Simulation summary

formula & functional & crystal density [g cm⁻³] & E_compound − E_competing phases [meV/atom] & cohesive energy of the solid [eV atom⁻¹] \\
\hline
pekovite (SrSi2B2O8) & DFT-r2SCAN & 3.37 & -14 & 6.56 \\